Q: What does r²SCAN+rVV10 give for the (0001) face of YBiCl6 in R3, no. 146 (against: GaAs)?
A: The ionization energy calculated with the slab's functional is 8.04 eV and the electron affinity (EA) from the exchange-correlation functional used for the slab is 3.48 eV.

Q: What does r²SCAN+rVV10 give for the (10-10) face of lithium hexafluoroplumbate (Li2PbF6) in P-31m, no. 162?
A: The ionization energy calculated with the slab's functional is 9.36 eV and the electron affinity (EA) from the exchange-correlation functional used for the slab is 5.44 eV.

Task: estimate the r²SCAN+rVV10 result for the (110) face of Ra2ZnN2 in I4/mmm, no. 139.
Answer: ionization energy calculated with the slab's functional 2.63 eV and electron affinity (EA) from the exchange-correlation functional used for the slab 2.04 eV

Q: What does r²SCAN+rVV10 give for the (11-20) face of YBiO2S in P3m1, no. 156 (against: water)?
A: The ionization energy calculated with the slab's functional is 4.63 eV and the electron affinity (EA) from the exchange-correlation functional used for the slab is 1.87 eV.

Task: estimate the r²SCAN+rVV10 result for the (111) face of thallium hexachlorostannate (Tl2SnCl6) in Fm-3m, no. 225 (against: GaAs).
Answer: ionization energy calculated with the slab's functional 7.55 eV and electron affinity (EA) from the exchange-correlation functional used for the slab 4.75 eV

Task: estimate the r²SCAN+rVV10 result for the (001) face of indium oxychloride (InOCl) in Pmmn, no. 59 (against: CdTe).
Answer: ionization energy calculated with the slab's functional 8.08 eV and electron affinity (EA) from the exchange-correlation functional used for the slab 5.05 eV

Task: estimate the r²SCAN+rVV10 result for the (110) face of LiTl2InCl6 in Fm-3m, no. 225 (against: GaAs).
Answer: ionization energy calculated with the slab's functional 7.80 eV and electron affinity (EA) from the exchange-correlation functional used for the slab 4.16 eV